Simulation summary

1. (110) SrTiO₃/LaAlO₃ perovskite SL, 2:2 cation layers per repeat, no external stress: PBEsol (remark: not checked against measurements) E − 0.5 E(perovskite SrTiO₃) − 0.5 E(perovskite LaAlO₃) 28.6 meV per formula unit